{"formula": "CdZn4S4Se", "sg": "Imm2", "xc": "optPBE-vdW", "average volume per atom [A^3/atom]": 22.2}
{"formula": "ZrSe2", "sg": "R-3m", "case": "under an applied pressure of 3 GPa", "xc": "GFN1-xTB (tight binding)", "remark": "doubtful: it relaxed to a cell whose proportions differ from the given one's by over 8%", "average volume per atom [A^3/atom]": 23.3}